Hf4TiN5 [I4/mmm]; DFT-LDA; electronic density of states near the Fermi level (within about 0.2 eV) 0.345 states/eV per atom
PdCoNi [P-6m2]; DFT (PBEsol); electronic density of states near the Fermi level (within about 0.2 eV) 1.282 states/eV per atom; average Fermi velocity 2.172 10⁵ m/s; spin polarization near EF -78.06 %; max. atomic spin moment ms 2.015 μ_B